Computed values

HSE06 hybrid DFT predicts that monoclinic Zr₄CN₃ (space group P2/m) has a density of states within about 0.2 eV of the Fermi level of 0.239 states/eV per atom.